Calculated properties

crystal; system; functional; remark; IR intensity per cell from the dynamic dipole normal to the surface [km/mol]
α-cristobalite SiO2(101) with a single-silanol density of 4.9 nm⁻²; "band of the Si-O stretch of OH bonded to Si (mixed with the motion of the slab's own bonds; 3 modes per cell) at the reacting site after the step Mo(CO)6 → Mo(CO)5* + CO, 1.6 nm² cell"; r²SCAN+rVV10; "not checked against measurements; the product may have lower forms"; 140